Computed values

The etch step CH2F2(g) → CH2F (on 1 Ge) + F (on 1 Ge) (CH2F2 breaking its C-F bond) on bare Ge(111), with adatoms and rest atoms (2×2) (1.66 nm² slab model) was studied in HSE06-D3(BJ)//r2SCAN+rVV10 (remark: not checked against measurements), where its initial-state adsorption energy E_ad (negative for binding) equals -0.23 eV and its ΔE_rxn from isolated reactants to product equals -1.46 eV. A Zn interstitial defect in ordered Ga0.75Al0.25P (P-43m) (atomically ordered alloy) was studied in G₀W₀@r2SCAN + r2SCAN relaxation energies (remark: a lower state may be missing; the guest may have taken a host atom's site; not converged with the cell's size; not checked against measurements), where its charge-state transition level (+2/0) referenced to the VBM equals 1.39 eV. Within rev-vdW-DF2, solid Ti(C13H21)(C7H7) (C13H21 has SMILES CC(C)(C)c1cc[c-](C(C)(C)C)c1, C7H7 has SMILES C1=CC=C[CH-]C=C1) (molecular crystal, space group P21/c, 4 formula units per primitive cell, hypothetical packing copied from the Zr analogue) is found to have a dens. of 1.267 g/cm3 and a lattice constant along the unique axis of 9.830 Å. the reaction Cu(hfac)(cod)(g) + 4 O2(g) + 5/3 NH3(g) → Cu(s) + cod(g) + 5 CO2(g) + 5/6 N2(g) + 6 HF(g) (cod: 1,5-cyclooctadiene, hfac: hexafluoroacetylacetonate) was studied in r2SCAN+rVV10//rev-vdW-DF2 (remark: this method missed its lab check, putting depositions too far uphill), where its reaction energy (electronic) equals -17.11 eV, its reaction Gibbs energy at 200 °C with all gaseous species at partial pressures of 1 bar equals -21.60 eV, its reaction Gibbs energy at 300 °C with all gaseous species at partial pressures of 1 bar equals -22.48 eV and its reaction Gibbs energy at 400 °C with all gaseous species at partial pressures of 1 bar equals -23.36 eV. Within ωB97X-D3(BJ), the gas-phase protolysis NiCp2 + CH3CH2OH → Ni(CH3CH2O)Cp + CpH is found to have a ΔS_r(T = 298 K, P = 1 bar) of 34.8 J/(mol K) and a ΔZPE_rxn of -1.2 kJ/mol. CH3CH2I(ads) on Ru(0001) with an initial acetylacetonate coverage of 2.5 per nm² (1.59 nm² cell, acac: acetylacetonate) was studied in optB88-vdW//rev-vdW-DF2 (remark: the same calculation in rev-vdW-DF2 missed its lab check on clean surfaces; the clean surface's cell may differ in width), where its shift in adsorption energy vs. the clean surface (positive if weaker) equals -0.12 eV. An O atom (bonded to 4 Zn; 2.70 Å from the defect) at an O vacancy holding one H (charge +1; as H on metal; the missing O was bonded to 1 Ga and 3 Zn; nearest metals Ga at 1.7 Å, Zn at 2.2 Å, Zn at 2.3 Å, Zn at 2.6 Å and Zn at 3.4 Å) in a-Ga-Zn-O (cation ratio Ga:Zn = 1:2) was studied in LAK on r2SCAN geometries (remark: such values missed their lab check; a learned potential made the glass), where its ¹⁷O quadrupolar coupling constant C_Q equals 1.27 MHz. the reaction WF6* → WF5* + F* on Si-terminated tetragonal WSi2(112) precovered with 4.8 CH3 per nm² (1.24 nm² cell) was studied in RPBE//rev-vdW-DF2 (remark: the layer rearranges into a higher form than its reference, and a lower one may exist; DFT didn't follow the whole path; it binds differently on the clean surface; the clean surface's value is doubtful), where its change in apparent activation energy relative to the clean surface, both measured from the gas phase equals 2.64 eV. Within r2SCAN on r2SCAN+rVV10 geometries, intact adsorbed ZnMe2 on hydroxylated m-HfO2(-111) with terminal and bridging OH coverages of 2.3 and 2.3 nm⁻² (adsorbed at an areal density of 0.76/nm²) is found to have a vacuum-level shift upon adsorption (vs. the adsorbate-free surface) of -0.13 eV. Ag on Sn's site in rutile SnO2 (P42/mnm) (charge -1, spin 1, about D2h symmetry, nucleus: O with 2 Sn at 2.02 Å and 1 Ag at 2.14 Å, 2.14 Å from the atom with the most spin, mean of 4 alike) was studied in HSE06, where its atomic p spin population ρ_p (PAW sphere) equals 0.152 electrons. An O atom (neighbours Ga at 1.90 Å (which has 4 O), Ga at 1.94 Å (5 O), Ga at 2.06 Å (5 O), Ga at 2.13 Å (5 O); 3.66 Å from the defect) at interstitial H (charge -1; as H on metal; nearest metals Ga at 1.6 Å, Ga at 1.6 Å, Ga at 2.5 Å, Ga at 3.1 Å and Ga at 3.3 Å) in amorphous oxide with a metal composition of In:Ga:Zn = 1:4:1 was studied in LAK on r2SCAN geometries (remark: such values missed their lab check; a learned potential made the glass; usually not the lowest form at this charge; includes a lasting rearrangement of the glass), where its ¹⁷O quadrupolar coupling constant C_Q equals 3.22 MHz and its electric field gradient asymmetry parameter equals 0.61. Ni3Sn4 (C2/m) (orientation-averaged, single crystal, diffuse surface scattering (p = 0)) was studied in PBEsol + a Boltzmann size-effect model (remark: not checked against measurements; its bulk resistivity comes from a calculation that missed its lab check), where its ρ_film (5 nm, 295 K) equals 30.0 micro-ohm cm, its ρ_film (10 nm, 295 K) equals 22.3 micro-ohm cm, its ρ_film (20 nm, 295 K) equals 18.1 micro-ohm cm and its ρ_film (50 nm, 295 K) equals 15.6 micro-ohm cm. An O atom (bonded to 3 Ga; 3.10 Å from the defect) at interstitial H (charge -1; as H on metal; nearest metals In at 1.8 Å, Ga at 2.3 Å, Ga at 2.5 Å, In at 3.0 Å and In at 3.1 Å) in a-In-Ga-O (cation ratio In:Ga = 1:2) was studied in r²SCAN (remark: not checked against measurements; a learned potential made the glass; usually not the lowest form at this charge; without the cell's charged background, about 0.2 eV higher per unit of positive charge; with the core hole its sign may differ), where its O 1s XPS binding energy shift (initial-state approximation) referenced to the mean of all O sites in the defect-free film equals 0.20 eV and its O 1s binding energy shift in the initial-state approximation, relative to the same atom without the defect equals -0.08 eV. Within r²SCAN, a Ga atom (with a share of the trapped electrons; neighbours O at 1.87, 1.88 and 1.97 Å; nearest metal In at 2.67 Å; 1.79 Å from the defect) at an O vacancy holding one H (charge -1; as H on metal; the missing O was bonded to 1 In and 2 Ga; nearest metals In at 1.8 Å, Ga at 1.8 Å, Ga at 2.4 Å, Zn at 2.8 Å and In at 2.9 Å) in amorphous oxide with a metal composition of In:Ga:Zn = 2:3:1 (remark: such values missed their lab check; a learned potential made the glass; metals trap two of the electrons, and in HSE06 such forms are almost never as stable as charge +1) is found to have a ⁷¹Ga quadrupole coupling C_Q (eQV_zz/h) of 18.0 MHz and an electric field gradient asymmetry parameter of 0.40. TiO2 (P42/mnm) (rutile-type structure, shear on (001) along [010], other stresses relaxed) was studied in r²SCAN, where its ε_⊥ (normal to the slip plane) at shear strain γ = 1.4% equals 0.0 %. Within r2SCAN ΔSCF on r2SCAN+rVV10 geometries, a surface Al atom (bonded to 3 N; 2.1 Å below the adsorbate-free surface's top heavy atom) beside intact adsorbed AlMe3 on AlN(0001) slab with three F adatoms per four first-layer Al atoms (adsorbed at an areal density of 1.00/nm²) (remark: its lab check passed, but had no case like this; the slab has an unscreened polarization field; the slab's own field lowers the top's lines by roughly 0.55 eV against the substrate's; a bond of the surface opens) is found to have an Al 2p3/2 core-level shift with respect to the substrate line of 0.75 eV and an initial-state contribution to the substrate-referenced aluminum 2p3/2 binding-energy shift of 0.54 eV.